DFT results

When AgNaKSbS4 (I-4) is calculated with r²SCAN+rVV10, the energy of formation is -0.74 eV/atom. When MgBe3Te4 (I-42m) is calculated with r²SCAN, the volume is 25.2 Å³/atom. We ran r²SCAN on CuSi2P3 (Imm2) and found that its net moment is 0.00 μB/atom. When a (110) slab of Sn4Pt3Co (Cmce) (slab: large) is calculated with r²SCAN, the adsorption energy of F by r2SCAN is -0.64 eV. We ran r²SCAN on SrO (strontium oxide) (P6_3/mmc) and found that its energy of formation is -2.92 eV/atom. In experiments on SrO (Fm-3m), the formation enthalpy is -138.64 kcal/mol. When MnFe3CoAs4 (Cm) is calculated with r²SCAN, the energy of formation is -0.12 eV/atom. We ran HSE06 on Ba4Mo3O15Se (P1) and found that its computed band gap with spin-orbit coupling is 4.53 eV. We ran r²SCAN on NiCoO2 (C2/m) and found that its energy of formation is -1.08 eV/atom. We ran DD-r²SCANH with spin-orbit coupling on Ba2GaSbO6 (Fm-3m) and found that its excess of the least direct gap over the band gap by DD-r2SCANH is 0.00 eV. We ran r²SCAN on FeB2 (iron diboride) (R-3m) and found that its energy of formation is -0.10 eV/atom. When monazite-type bismuth arsenate is calculated with r²SCAN+rVV10, the shear modulus is 45 GPa and the Young's modulus is 118 GPa. When the (001) surface of BiSbO4(OH)2 (P1) is calculated with r²SCAN+D4, the surface energy is 0.35 J/m2.